First-principles data

With r2SCAN, we obtain for Hf3ZrN4 in C2/m (+3% uniaxial strain along [010], other dimensions held) a mean distance to the nearest neighbour of 2.255 Å, a shortest distance from N to its first shell of neighbours of 2.238 Å and a longest distance from N to its first shell of neighbours of 2.346 Å.